ωB97M-V//ωB97X-D3(BJ) gives the post-reaction complex of the ligand exchange ZrF4 + AlI3 → ZrF3I + AlFI2 in the gas phase (S = 0) (remark: not checked against measurements) an enthalpy relative to the separated reactants at 298 K of -133.5 kJ/mol.
optB88-vdW//rev-vdW-DF2 gives SiH3 adsorbed on Si-terminated NiSi2(111) precovered with 3.3 acac per nm² (1.54 nm² cell, acac: acetylacetonate) (remark: the same calculation in rev-vdW-DF2 missed its lab check on clean surfaces; the clean surface's cell may differ in width) a weakening of adsorption relative to the clean surface (positive if weaker) of 0.20 eV.